Computed values

Task: estimate the r²SCAN result for LiBi3O4Br2 in Amm2.
Answer: mean Bader effective charge QB of Li 0.92 e, mean Bader effective charge QB of Bi 1.87 e, mean Bader effective charge QB of O -1.27 e and mean Bader effective charge QB of Br -0.72 e

Q: What does r²SCAN give for Ca₆RuN₅ in Cmcm?
A: The maximum sphere-projected spin moment is 0.43 Bohr magnetons.